Simulation summary

PET-OMAD-S (machine-learned potential) run on Ba2Ca2ZnCd (Pm) finished: ΔH_mix relative to BaCaZn (Cmcm) and BaCaCd (Cmcm) = 4.817 meV per atom